formula	space group	method	remark	onset of direct absorption at 1 per μm [eV]	theoretical onset above band gap [eV]	onset of direct absorption at 10 per μm [eV]	direct absorption at 589 nm [per μm]	efficiency of an ideal solar cell 0.5 μm thick by direct absorption [%]
KAlVCl6	P-31c	r2SCAN+U+rVV10 shifted to the HSE06 gap	-	4.38	0.07	6.75	0.00	0.0
ZnCrP2O7	#14	r2SCAN+U shifted to the HSE06 gap	-	3.89	0.05	7.41	0.00	0.1
BaNdCuO2(BO3)	#100	r2SCAN shifted to the HSE06 gap	4f levels left out	3.65	0.81	3.67	0.00	0.5
NaCo2AlF8	P2/m	r2SCAN+U shifted to the HSE06 gap	-	5.27	0.06	7.46	0.00	0.0
(H3O)(HF)F	#14	r2SCAN+rVV10 shifted to the HSE06 gap	-	9.87	0.37	10.36	0.00	0.0
KYS2	R-3m	r2SCAN+rVV10 shifted to the HSE06 gap	-	4.06	0.78	4.11	0.00	0.0
Li2CeTeO6	#148	r2SCAN shifted to the HSE06 gap	-	3.75	0.15	4.02	0.00	0.4
Rb4Mn3Cl10	I4/mmm	r2SCAN+U+rVV10 shifted to the HSE06 gap	-	5.67	0.25	5.78	0.00	0.0
K2SnI4	#65	r2SCAN+rVV10 shifted to the HSE06 gap	-	3.34	0.24	3.73	0.00	1.8
Cs7Cu6F19	#14	r2SCAN shifted to the HSE06 gap	-	4.70	0.03	4.70	0.00	0.0
Fr2(O2)F6	#1	r2SCAN shifted to the HSE06 gap	-	2.91	0.00	3.02	0.00	5.7
AlSCl	#29	r2SCAN+rVV10 shifted to the HSE06 gap	-	5.80	0.15	5.95	0.00	0.0
CrP2O7	P-1	r2SCAN+U shifted to the HSE06 gap	-	4.78	0.26	5.56	0.00	0.0
C5H6Cl2HgI2N2	#2	r2SCAN+rVV10 shifted to the HSE06 gap	-	4.22	0.10	4.32	0.00	0.0
Rb3Ca2PaS6	#12	r2SCAN+rVV10 shifted to the HSE06 gap	-	3.57	0.04	3.86	0.00	0.7
PmBiO2Br2	#99	r2SCAN+rVV10 shifted to the HSE06 gap	4f levels left out	3.69	0.51	4.65	0.00	0.6
CsV3O6(SeO3)2	#173	r2SCAN shifted to the HSE06 gap	-	4.18	0.15	4.57	0.00	0.0
cesium dihydrogen phosphite (CsH2PO3)	#14	r2SCAN shifted to the HSE06 gap	-	7.94	0.03	8.19	0.00	0.0
LiZnFeF6	P321	r2SCAN+U shifted to the HSE06 gap	-	5.16	0.04	6.10	0.00	0.0
CuNBr	#14	r2SCAN+rVV10 shifted to the HSE06 gap	-	3.55	0.03	4.36	0.00	0.9
K2Pb2Ti2O7	P-3	r2SCAN shifted to the HSE06 gap	-	4.46	0.37	4.63	0.00	0.0
Li4O(CO3)	#8	r2SCAN shifted to the HSE06 gap	-	6.47	0.28	7.23	0.00	0.0
InAlI4	P21/m	r2SCAN+rVV10 shifted to the HSE06 gap	-	3.83	0.37	4.08	0.00	0.3
bismuth sulfate (Bi2(SO4)3)	#148	r2SCAN shifted to the HSE06 gap + spin-orbit coupling	-	4.69	0.00	4.75	0.00	0.0
Ca2CoSbO6	P21/m	r2SCAN+U shifted to the HSE06 gap	-	3.10	0.00	3.12	0.00	3.5
lithium triniobate (LiNb3O8)	#14	r2SCAN shifted to the HSE06 gap	-	4.76	0.12	4.88	0.00	0.0
KNaCl2	#166	r2SCAN+rVV10 shifted to the HSE06 gap	-	6.55	0.02	7.22	0.00	0.0
Mn3FeO8	#166	r2SCAN+U+rVV10 shifted to the HSE06 gap	-	3.11	0.28	3.61	0.00	3.0
Ga(NO2)(NO3)4	#5	r2SCAN+rVV10 shifted to the HSE06 gap	-	3.72	0.00	3.84	0.00	0.5
CoAsO4	Imma	r2SCAN+U shifted to the HSE06 gap	-	4.53	0.34	4.59	0.00	0.0
C20H22CuO4	P-1	r2SCAN+rVV10 shifted to the HSE06 gap	-	3.93	0.85	4.01	0.00	0.3
C13H14Cl2N2Zn	#11	r2SCAN+rVV10 shifted to the HSE06 gap	-	4.98	0.17	5.25	0.00	0.0